Computed values

* amorphous Ga2O3, O atom (bonded to 3 Ga; 2.91 Å from the defect) at an O vacancy holding one H (charge +1; as H on metal; the missing O was bonded to 3 Ga; nearest metals Ga at 1.7 Å, Ga at 1.9 Å, Ga at 2.8 Å, Ga at 2.9 Å and Ga at 3.2 Å): r²SCAN (remark: such values missed their lab check; a learned potential made the glass) ¹⁷O quadrupolar coupling constant C_Q 3.30 MHz, η_Q 0.48
* wurtzite AlN, (Hf_{Al}–Hf_{Al}) defect complex, most favourable atomic arrangement for each defect charge: DD-r²SCAN (remark: not checked against measurements) relaxation volume ΔV_rel of the -1 charge state, Fermi energy at the valence band edge 20.4 Å3, relaxation volume at charge -1, Fermi level at the bottom of the conduction band 13.4 Å3, ∂E^f/∂ε_biax, (001) plane, tensile ε > 0, q = -1, E_F = VBM -626 meV/%, strain sensitivity of the defect formation energy under [100] uniaxial tensile stress, signed minimum over orientations (q = -1, Fermi level at VBM) -231 meV/%, max ∂E_form/∂ε for [100] uniaxial stress, tension positive, maximum taken over orientations, charge state q = -1, ε_F = VBM -206 meV/%
* α-cristobalite SiO2 (101) with silanol number α_OH = 4.9 nm⁻² (single silanols), Cl atom (in ClHOSb; bonded to Sb) of the adsorbed product of the step O-SbCl2* + H2O → O-SbCl(OH)* + HCl (earlier: SbCl3 binds at O-H and loses Cl as HCl), adsorption density 0.61 nm⁻²: r²SCAN ΔSCF on r²SCAN+rVV10 geometries (remark: its lab check passed, but had no case like this; the product may have lower forms; less sure, as electrons probably drifted into a level that the hole pulls down) E_B(Cl 2p3/2) (adsorbate-free surface E_vac = 0, calibrated to one experimental line) 204.96 eV
* Ni-decorated Σ13 [-111](431) symmetrical tilt boundary in fcc copper, substitutional at Cu site, 3.07 solute atoms/nm²: r²SCAN + Landauer transport (remark: this method missed its lab check on pure metals' clean boundaries; the solute hardly binds there; the solute's site lies off the boundary plane; may not be converged) segregation-induced change in GB specific resistance 0.041 fΩ m², Sharvin-corrected specific resistance 0.182 fΩ m², mean probability of electron backscattering at the interface 17.4 %, Landauer conductance per unit area 0.9555 ×10¹⁵ S/m²
* BCl3 adsorbed on GaAs(110) carrying a single OH on every top-layer Ga and a single H on every top-layer As, 0.74 intact molecules per nm²: r²SCAN+rVV10 (remark: the surface is metastable, as it has a lower form; at best metastable, as a reacted form is lower in r2SCAN+rVV10) total Bader charge summed over the adsorbate atoms, net of nuclear charge -0.03 e, VL shift upon adsorption 0.86 eV
* elementary step HCOOH* → COOH* + H* on CO-covered Ir(111) with 7.8 preadsorbed CO per nm², slab cell with a surface area of 1.03 nm²: r²SCAN+rVV10//rev-vdW-DF2 (remark: not checked against measurements; the layer rearranges into a higher form than its reference, and a lower one may exist) reaction energy at infinite separation of the adsorbed species -0.45 eV
* 2H-MoTe2, Pt_{Mo} center: DD-RSH-CAM distance between Pt and its nearest neighbor Te in the -2 charge state 2.59 Å, displacement of Pt from the lattice site in charge state -2 0.79 Å
* Rh (Fm-3m), C-O interstitial pair, supercell: 108 sites, separation: 4.15 Å, shared host neighbors: none, Rh neighbors: 6 for C, 4 for O: r²SCAN (remark: not checked against measurements; may not be converged with the cell's size) binding energy of the complex (positive if association is favoured) 0.023 eV
* Ru (P63/mmc), Cu_Ru + B_i defect complex, 96-atom host supercell: RPBE on rescaled r²SCAN geometries (remark: not checked against measurements; only an order of magnitude, with no vibrational entropy) log10 of the equilibrium association constant K = [XY]/([X][Y]) in dilute solution at 100 °C (pair and free-solute concentrations per host atom) 3.2, log10 of the equilibrium association constant K = [XY]/([X][Y]) in dilute solution at 400 °C (pair and free-solute concentrations per host atom) 2.3
* hydroxylated α-Al2O3(0001), with 15.3 bridging OH per nm², C atom (in C4FeO4; bonded to O and Fe; C-O 1.15 Å, C-Fe 1.79 Å; one of 2 alike) of the adsorbed product of the step Fe(CO)5 → Fe(CO)4* + CO, coverage 0.73 per nm²: r²SCAN ΔSCF on r²SCAN+rVV10 geometries (remark: not checked against measurements; the product may have lower forms) initial-state part of the C 1s shift (relative to C bonded to O and Fe in gaseous Fe(CO)5, a mean over 5 such atoms) -1.25 eV
* CH3C adlayer on the Al-terminated NiAl (100) facet, slab cell with a surface area of 1.0 nm²: optB88-vdW//rev-vdW-DF2 (remark: not checked against measurements) average formation energy per adsorbate with respect to CH4 and H2 gases, 1.0 adsorbates/nm² 1.30 eV, average formation energy per adsorbate with respect to CH4 and H2 gases, 2.0 adsorbates/nm² 1.33 eV, average formation energy per adsorbate with respect to CH4 and H2 gases, 3.0 adsorbates/nm² 1.48 eV, average formation energy per adsorbate with respect to CH4 and H2 gases, 4.0 adsorbates/nm² 1.67 eV, average formation energy per adsorbate with respect to CH4 and H2 gases, 5.0 adsorbates/nm² 1.75 eV, average formation energy per adsorbate with respect to CH4 and H2 gases, 6.0 adsorbates/nm² 1.83 eV
* amorphous phase of In-Ga-Zn-O with 2:1:1 cation stoichiometry, O atom (neighbours Ga at 1.89 Å (which has 5 O), Zn at 2.10 Å (5 O), In at 2.16 Å (5 O), In at 2.37 Å (6 O)), melt-quench model no. 5, without defects, 1 eV smearing, energy calibration from the experimental ZnO peak position: r²SCAN with a full core hole (remark: such values missed their lab check; a learned potential made the glass) leading-edge position of the O K-edge XAS at σ_abs = 0.25 Mb 531.71 eV, centre of gravity of the oxygen K-edge X-ray absorption spectrum over 528–548 eV 538.56 eV, O K-edge XANES peak energy (peak 1 of 3) 533.8 eV, photon energy of O K-edge absorption peak 2 of 3 536.9 eV, hν at O K-edge XAS peak 3 of 3 540.3 eV
* initially clean m-HfO2(-111) carrying 0.8 added HBr per nm², recoil ejection of HfBr from the surface, whole-group outward normal kick of HfBr (shared ligands counted), surface bonds 6 Hf-O + 2 Br-Hf, Hf depth 2.03 Å below the highest atom, 1.31 nm² cell at 0 K: r²SCAN mean Bader charge on the bonded O neighbors before the kick -1.29 e
* t-phase HfO2 (space group P42/nmc) with 6.25 cation% La and 3.12 cation% W, no applied stress, one SQS realization with cell contents Hf29La2WO64: PBEsol (remark: not checked against measurements; the tetragonal cell is distorted, and is tetragonal only on average) calculated band gap E_g (counting any defect levels) 2.95 eV
* 2×1 reconstruction of clean Si0.75Ge0.25(001), band of the rock of AsH2 bonded to Si (one mode per cell) at the reacting site after the step AsH3(g) → AsH2* + H* (at the two atoms of one dimer (bare Si and bare Si)), 2.4 nm² per periodic cell: rev-vdW-DF2 (remark: not checked against measurements; the product may have lower forms) out-of-plane IR intensity per cell 1.8 km/mol
* AlH(CH3)2* → AlH(CH3)* + CH3* step on a mixed Al/Sc-terminated Al3Sc(111) slab carrying 4.3 co-adsorbed N(CH3)2 per nm², slab cell with a surface area of 1.16 nm²: RPBE//rev-vdW-DF2 (remark: this method puts whole depositions too far uphill; the layer rearranges into a higher form than its reference, and a lower one may exist) reaction energy at infinite separation of the adsorbed species -0.17 eV